First-principles data

With rev-vdW-DF2//r2SCAN+rVV10, we obtain for the reaction Hf* + 4 F* + 3 Hhfac(g) → Hf vacancy + HfF(hfac)3(g) + 3 HF(g) at a top Hf atom (originally bonded to 6 F; already out on the surface, 6.3 Å from its lattice site) on fluorinated monoclinic HfO2(-111), with 18.3 F per nm² (in a rebuilt form of the surface, 1.31 nm² cell) (remark: r2SCAN+rVV10 missed its lab check on which materials etch; the surface has many rebuilt forms, and lower ones may exist; the surface is metastable, as it has a lower form) an energy of the overall reaction per atom removed of 1.76 eV.
Calculations on the etch reaction CaF2(s) + PMe3(g) → CaF2(PMe3)(g) of bulk crystalline CaF2 (space group Fm-3m) with ωB97M-V//r2SCAN+rVV10 (remark: only r2SCAN+rVV10 has a lab check's verdict) yield an energy of the overall reaction per atom removed of 3.76 eV.